{"compound": "copper molybdenum oxide (CuMoO4)", "space_group": "P-1", "method": "r2SCAN meta-GGA", "rms displacement along one axis at 0 K (Cu) [Å]": 0.042, "rms displacement along one axis at 0 K (Mo) [Å]": 0.034, "rms displacement along one axis at 0 K (O) [Å]": 0.059}
{"compound": "strontium calcium gallium oxide (SrCaGa4O8)", "space_group": "Imm2", "method": "r2SCAN meta-GGA", "rms displacement along one axis at 0 K (Sr) [Å]": 0.048, "rms displacement along one axis at 0 K (Ca) [Å]": 0.049, "rms displacement along one axis at 0 K (Ga) [Å]": 0.038, "rms displacement along one axis at 0 K (O) [Å]": 0.061}
{"compound": "CaCoP4O12", "space_group": "C2/c", "method": "r2SCAN+U", "rms displacement along one axis at 0 K (Ca) [Å]": 0.048, "rms displacement along one axis at 0 K (Co) [Å]": 0.042, "rms displacement along one axis at 0 K (P) [Å]": 0.042, "rms displacement along one axis at 0 K (O) [Å]": 0.062}
{"compound": "gold gallium selenide (AuGaSe2)", "space_group": "Cc", "method": "r2SCAN+rVV10", "rms displacement along one axis at 0 K (Au) [Å]": 0.042, "rms displacement along one axis at 0 K (Ga) [Å]": 0.046, "rms displacement along one axis at 0 K (Se) [Å]": 0.044}
{"compound": "As1 Sc3 Te3", "space_group": "P63/m", "method": "r2SCAN+rVV10", "rms displacement along one axis at 0 K (Sc) [Å]": 0.048, "rms displacement along one axis at 0 K (As) [Å]": 0.041, "rms displacement along one axis at 0 K (Te) [Å]": 0.039}
{"compound": "Ba1 Br1 I1", "space_group": "Pnma", "method": "r2SCAN+rVV10", "rms displacement along one axis at 0 K (Ba) [Å]": 0.043, "rms displacement along one axis at 0 K (I) [Å]": 0.046, "rms displacement along one axis at 0 K (Br) [Å]": 0.049}
{"compound": "Heusler Cu2TiIn", "method": "r2SCAN meta-GGA", "rms displacement along one axis at 0 K (Cu) [Å]": 0.048, "rms displacement along one axis at 0 K (Ti) [Å]": 0.044, "rms displacement along one axis at 0 K (In) [Å]": 0.037}
{"compound": "B2 Ba1 Ga2 O7", "space_group": "Cmcm", "method": "r2SCAN meta-GGA", "rms displacement along one axis at 0 K (Ba) [Å]": 0.038, "rms displacement along one axis at 0 K (Ga) [Å]": 0.038, "rms displacement along one axis at 0 K (B) [Å]": 0.054, "rms displacement along one axis at 0 K (O) [Å]": 0.059}